- a-InGaZnO4 cooled at a rate of 3 × 10¹² K/s, O atom (of a hydroxyl; neighbours Zn at 2.10 Å (which has 4 O), In at 2.17 Å (5 O), In at 2.65 Å (6 O); H at 0.974 Å; 0.97 Å from the defect) at interstitial H (charge +1; as a hydroxyl; nearest metals Ga at 2.4 Å, Zn at 2.5 Å, In at 2.6 Å, In at 3.1 Å and Zn at 3.1 Å), 1 eV smearing, energy calibration from the experimental ZnO peak position: r2SCAN with half a core hole (remark: such values missed their lab check; a learned potential made the glass) leading-edge position of the O K-edge XAS at σ_abs = 0.25 Mb 533.78 eV, intensity-weighted mean energy of the O K-edge absorption (528–548 eV) 539.92 eV, 1st peak energy in O K-XANES (of 3 peaks) 536.1 eV, hν at the 2nd of 3 O K-edge absorption maxima 539.5 eV, O K-edge XANES peak position (peak 3 of 3) 546.6 eV